DFT results

r2SCAN+U shifted to the HSE06 gap gives Ni1 O6 Pb1 Se2 [Cmc2$_1$, orthorhombic] a direct-transition absorption onset at α = 1 × 10⁴ cm⁻¹ of 4.86 eV, a computed energy difference ΔE (absorption onset minus band gap) of 0.04 eV, a direct-transition absorption onset at α = 10 × 10⁴ cm⁻¹ of 5.12 eV, a direct absorption coefficient at 589 nm of 0.00 per μm and a photovoltaic efficiency limit of a 0.5 μm film from direct optical transitions of 0.0 %.